DFT results

We ran r2SCAN meta-GGA on AuMgZn2 (I-4m2) and found that its Mg-site V_zz is 0.18 ×10²¹ V/m², its η of the EFG at Mg is 0.00, its magnitude of the Mg quadrupole coupling constant is 0.865 MHz and its highest nuclear quadrupole resonance frequency of magnesium is 0.259 MHz.